When the Oᵢ⁰ defect in Cs₃SO₄F (P4̄3m) (pure-element reservoirs, 36-atom supercell) is calculated with optPBE-vdW (remark: doubtful: it includes the strain energy of another functional's geometry), the defect formation enthalpy ΔHf is 2.8 eV.

We ran AM05 on the V_Sn⁰ defect (next to 6 Ca and 3 Sr) in SrCaSn (P31m) (pure-element reservoirs, 27-atom supercell) (remark: doubtful: it includes the strain energy of another functional's geometry) and found that its defect formation enthalpy ΔHf is 3.6 eV.

We ran PBEsol on the Sbᵢ⁰ defect in CaSb₃ (C2/m) (32-atom supercell, Sb-rich conditions) and found that its defect formation enthalpy ΔHf is 1.6 eV.

When a neutral Ti vacancy (site 2 of 3) in NbTi5O12 (C2/m) (36-atom cell, from the pure elements) is calculated with MACE-MPA-0 (machine-learned potential), the defect formation enthalpy ΔHf is 8.3 eV.

When the V_Ir⁰ defect in Mg₂IrSi₂ (P4/mbm) (pure-element reservoirs, 40-atom supercell) is calculated with OFR2 (remark: doubtful: it includes the strain energy of another functional's geometry), the defect formation enthalpy ΔHf is 3.9 eV.

We ran r2SCAN on the Sb_Al⁰ defect (next to 2 P and 2 Sb) in ordered AlP₀.₂Sb₀.₈ (Imm2) (pure-element reservoirs, 70-atom supercell) and found that its defect formation enthalpy ΔHf is 1.5 eV.

When a neutral Sn vacancy (site 1 of 2) in a sheet of MgSn3O4 (32-atom cell, from the pure elements) is calculated with MACE-MPA-0 (machine-learned potential), the defect formation enthalpy ΔHf is 1.9 eV.

When a neutral S vacancy (site 4 of 4) in NbMo2ReS8 (Imm2) (24-atom cell, from the pure elements) is calculated with r2SCAN+D3(BJ), the defect formation enthalpy ΔHf is 3.3 eV.

When the V_Si⁰ defect in YCuSi (P4/nmm) (pure-element reservoirs, 24-atom supercell) is calculated with LDA (remark: doubtful: it includes the strain energy of another functional's geometry), the defect formation enthalpy ΔHf is 3.1 eV.

We ran PBEsol on the V_O⁰ defect in Na₂SO₃ (P3̄) (pure-element reservoirs, 36-atom supercell) and found that its defect formation enthalpy ΔHf is 4.0 eV.

When a neutral Pt vacancy in PtAu3Ag4 (P-1) (32-atom cell, from the pure elements) is calculated with PET-MAD-S 1.6 (machine-learned potential), the defect formation enthalpy ΔHf is 1.1 eV.

When the V_Ga⁰ defect (site 3 of 3) in Ga₃Al₃N₅P (Cm) (pure-element reservoirs, 36-atom supercell) is calculated with r2SCAN, the defect formation enthalpy ΔHf is 6.1 eV.

When a neutral Mg vacancy in MgCdO2 (I-42d) (32-atom cell, from the pure elements) is calculated with AM05 (remark: doubtful: it includes the strain energy of another functional's geometry), the defect formation enthalpy ΔHf is 8.7 eV.

When the V_P⁰ defect (site 8 of 8) in InGa₃Al₄P₈ (R3m) (pure-element reservoirs, 48-atom supercell) is calculated with LDA (remark: doubtful: it includes the strain energy of another functional's geometry), the defect formation enthalpy ΔHf is 2.4 eV.

We ran HSE06 on a neutral Si vacancy (next to 4 Si, 4 Ta and 4 Ti) in TaTi2Si3 (P2/m) (36-atom cell, from the pure elements) (remark: doubtful: it includes the strain energy of another functional's geometry) and found that its defect formation enthalpy ΔHf is 2.1 eV.

We ran r2SCAN on the V_O⁰ defect (site 3 of 4) in CSiO₄ (P2₁) (pure-element reservoirs, 24-atom supercell) and found that its defect formation enthalpy ΔHf is 5.2 eV.